Calculated properties

| compound | space group | theory | Wulff-averaged surface energy from slabs optimized by a machine learning interatomic potential without DFT relaxation [J m-2] | area fraction of the dominant facet family in the Wulff shape (MLIP-relaxed slabs, no DFT relaxation) [%] | equilibrium morphology flatness from MLFF-optimised slabs without DFT re-optimisation | equilibrium morphology elongation (slabs optimised with an ML potential, not with DFT) | ECS sphericity from MLFF-relaxed slabs without DFT relaxation |
|---|---|---|---|---|---|---|---|
| hexagonal LuRh6Ge4 | P-6m2 | a learned potential, on slabs that it relaxed and DFT didn't | 2.15 | 49 | 1.05 | 1 | 0.97 |